Simulation summary

With a collision-limit estimate on CCSD(T)//PBE0-D3(BJ), we obtain for the gas-phase reaction PCl2(NCO) → PCl2 + NCO (remark: not checked against measurements) a log10 of the upper limit to the high-pressure-limit rate constant (s⁻¹) at 200 °C of -19.6, a log10 of the upper limit to the high-pressure-limit rate constant (s⁻¹) at 300 °C of -13.0 and a log10 of the upper limit to the high-pressure-limit rate constant (s⁻¹) at 400 °C of -8.4.
Calculations on the gas-phase reaction ScCp2Br → ScCp2 + Br with a collision-limit estimate on CCSD(T)//PBE0-D3(BJ) (remark: not checked against measurements) yield a log10 of the upper limit to the high-pressure-limit rate constant (s⁻¹) at 200 °C of -31.1, a log10 of the upper limit to the high-pressure-limit rate constant (s⁻¹) at 300 °C of -22.8 and a log10 of the upper limit to the high-pressure-limit rate constant (s⁻¹) at 400 °C of -16.9.
With a collision-limit estimate on r²SCAN-D4//PBE0-D3(BJ), we obtain for the gas-phase reaction WCp(CO)2(NO) → W(CO)2(NO) + Cp (remark: not checked against measurements) a log10 of the upper limit to the high-pressure-limit rate constant (s⁻¹) at 200 °C of -37.3, a log10 of the upper limit to the high-pressure-limit rate constant (s⁻¹) at 300 °C of -27.1 and a log10 of the upper limit to the high-pressure-limit rate constant (s⁻¹) at 400 °C of -20.0.
With a collision-limit estimate on r²SCAN-D4//PBE0-D3(BJ), we obtain for the gas-phase reaction SiI(OMe)3 → SiI(OMe)2 + OMe (remark: not checked against measurements) a log10 of the upper limit to the high-pressure-limit rate constant (s⁻¹) at 200 °C of -30.8, a log10 of the upper limit to the high-pressure-limit rate constant (s⁻¹) at 300 °C of -22.0 and a log10 of the upper limit to the high-pressure-limit rate constant (s⁻¹) at 400 °C of -15.8.
Calculations on the gas-phase reaction AlMeF2 → AlMeF + F with a collision-limit estimate on ωB97M(2)//PBE0-D3(BJ) (remark: not checked against measurements) yield a log10 of the upper limit to the high-pressure-limit rate constant (s⁻¹) at 200 °C of -54.8, a log10 of the upper limit to the high-pressure-limit rate constant (s⁻¹) at 300 °C of -42.1 and a log10 of the upper limit to the high-pressure-limit rate constant (s⁻¹) at 400 °C of -33.3.
Calculations on the gas-phase reaction Zr(NMe2)3(OSiH3) → Zr(NMe2)3 + OSiH3 with a collision-limit estimate on CCSD(T)//PBE0-D3(BJ) (remark: not checked against measurements) yield a log10 of the upper limit to the high-pressure-limit rate constant (s⁻¹) at 200 °C of -44.6, a log10 of the upper limit to the high-pressure-limit rate constant (s⁻¹) at 300 °C of -33.5 and a log10 of the upper limit to the high-pressure-limit rate constant (s⁻¹) at 400 °C of -25.7.
With a collision-limit estimate on ωB97M(2)//PBE0-D3(BJ), we obtain for the gas-phase reaction SnMeF3 → SnMeF2 + F (remark: not checked against measurements) a log10 of the upper limit to the high-pressure-limit rate constant (s⁻¹) at 200 °C of -35.1, a log10 of the upper limit to the high-pressure-limit rate constant (s⁻¹) at 300 °C of -25.9 and a log10 of the upper limit to the high-pressure-limit rate constant (s⁻¹) at 400 °C of -19.4.
With a collision-limit estimate on CCSD(T)//PBE0-D3(BJ), we obtain for the gas-phase reaction Si(iPr)(NMe2)3 → Si(NMe2)3 + iPr (remark: not checked against measurements) a log10 of the upper limit to the high-pressure-limit rate constant (s⁻¹) at 200 °C of -17.8, a log10 of the upper limit to the high-pressure-limit rate constant (s⁻¹) at 300 °C of -11.0 and a log10 of the upper limit to the high-pressure-limit rate constant (s⁻¹) at 400 °C of -6.2.
With a collision-limit estimate on ωB97M-V//PBE0-D3(BJ), we obtain for the gas-phase reaction AlCl2(hmds) → AlCl2 + hmds (hmds: bis(trimethylsilyl)amido) (remark: not checked against measurements) a log10 of the upper limit to the high-pressure-limit rate constant (s⁻¹) at 200 °C of -32.4, a log10 of the upper limit to the high-pressure-limit rate constant (s⁻¹) at 300 °C of -23.2 and a log10 of the upper limit to the high-pressure-limit rate constant (s⁻¹) at 400 °C of -16.7.
With a collision-limit estimate on ωB97M(2)//PBE0-D3(BJ), we obtain for the gas-phase reaction AgCl(N2) → AgCl + N2 (remark: not checked against measurements) a log10 of the upper limit to the high-pressure-limit rate constant (s⁻¹) at 200 °C of 10.9, a log10 of the upper limit to the high-pressure-limit rate constant (s⁻¹) at 300 °C of 11.9 and a log10 of the upper limit to the high-pressure-limit rate constant (s⁻¹) at 400 °C of 12.6.
Calculations on the gas-phase reaction [Mg(OMe)2]2 → 2 Mg(OMe)2 with a collision-limit estimate on CCSD(T)//PBE0-D3(BJ) (remark: not checked against measurements) yield a log10 of the upper limit to the high-pressure-limit rate constant (s⁻¹) at 200 °C of -14.8, a log10 of the upper limit to the high-pressure-limit rate constant (s⁻¹) at 300 °C of -9.4 and a log10 of the upper limit to the high-pressure-limit rate constant (s⁻¹) at 400 °C of -5.6.
With a collision-limit estimate on PBE0-D3(BJ), we obtain for the gas-phase reaction Y(iPr)Cl2 → YCl2 + iPr (remark: not checked against measurements) a log10 of the upper limit to the high-pressure-limit rate constant (s⁻¹) at 200 °C of -7.5, a log10 of the upper limit to the high-pressure-limit rate constant (s⁻¹) at 300 °C of -2.8 and a log10 of the upper limit to the high-pressure-limit rate constant (s⁻¹) at 400 °C of 0.5.
With a collision-limit estimate on ωB97M-V//PBE0-D3(BJ), we obtain for the gas-phase reaction Zr(NHEt)(NMe2)3 → Zr(NMe2)3 + NHEt (remark: not checked against measurements) a log10 of the upper limit to the high-pressure-limit rate constant (s⁻¹) at 200 °C of -24.2, a log10 of the upper limit to the high-pressure-limit rate constant (s⁻¹) at 300 °C of -16.6 and a log10 of the upper limit to the high-pressure-limit rate constant (s⁻¹) at 400 °C of -11.3.
Calculations on the gas-phase reaction PbH2 → PbH + H with a collision-limit estimate on PBE0-D3(BJ) (remark: not checked against measurements; spin-orbit coupling is treated only roughly) yield a log10 of the upper limit to the high-pressure-limit rate constant (s⁻¹) at 200 °C of -6.6, a log10 of the upper limit to the high-pressure-limit rate constant (s⁻¹) at 300 °C of -2.7 and a log10 of the upper limit to the high-pressure-limit rate constant (s⁻¹) at 400 °C of 0.0.
With a collision-limit estimate on ωB97M(2)//PBE0-D3(BJ), we obtain for the gas-phase reaction ZrCp2Et2 → ZrCp2Et + Et (remark: not checked against measurements) a log10 of the upper limit to the high-pressure-limit rate constant (s⁻¹) at 200 °C of -4.8, a log10 of the upper limit to the high-pressure-limit rate constant (s⁻¹) at 300 °C of -0.4 and a log10 of the upper limit to the high-pressure-limit rate constant (s⁻¹) at 400 °C of 2.6.
With a collision-limit estimate on ωB97M-V//PBE0-D3(BJ), we obtain for the gas-phase reaction GaH2(SiMe3) → GaH2 + SiMe3 (remark: not checked against measurements) a log10 of the upper limit to the high-pressure-limit rate constant (s⁻¹) at 200 °C of -14.4, a log10 of the upper limit to the high-pressure-limit rate constant (s⁻¹) at 300 °C of -8.8 and a log10 of the upper limit to the high-pressure-limit rate constant (s⁻¹) at 400 °C of -4.9.